Cd₃Zn₃S₅Se (Pmm2, orthorhombic) by DFT-PBEsol -> lattice parameter along the a axis 3.680 Å, unit-cell edge length b 5.313 Å, c lattice constant 11.18 Å, volumetric mass density 5.867 g/cm³, average nearest-neighbor distance 2.551 Å, d_min(Se–first shell) 2.657 Å